compound  symmetry  case  theory  shortest F-Si distance [Å]  shortest F-Ni distance [Å]  distance of F from the nearest ideal Si site [Å]
NiSi2  Fm-3m  fluorine at an interstitial site, F at its preferred site, with 8 Si and 6 Ni in its coordination shell  DFT-r2SCAN  2.35  2.75  2.33